Simulation summary

According to r2SCAN, an O atom (bonded to 4 In; 2.64 Å from the defect) at an O vacancy (charge 0; the missing O was bonded to 3 In; nearest metals In at 1.9 Å, In at 2.1 Å, In at 2.4 Å, Ga at 3.3 Å and Ga at 3.6 Å) in low-density a-InGaZnO₄ model with ρ = 4.75 g·cm⁻³ (remark: such values missed their lab check; a learned potential made the glass) has a ¹⁷O quadrupolar coupling constant C_Q of -3.56 MHz and an EFG asymmetry parameter η of 0.54.